Calculated properties

- Hf (space group P6_3/mmc, no. 194), interstitial F atom, HF/H2 atmosphere at 1 bar per gas, in the absence of compound formation: PBEsol on rescaled r²SCAN geometries (remark: not checked against measurements; beyond the dilute limit, so only a formal value) common logarithm of the equilibrium F-to-host atom ratio in solid solution at 100 °C 5.3, common logarithm of the equilibrium F-to-host atom ratio in solid solution at 400 °C 1.0, common logarithm of the equilibrium F-to-host atom ratio in solid solution at 800 °C -0.9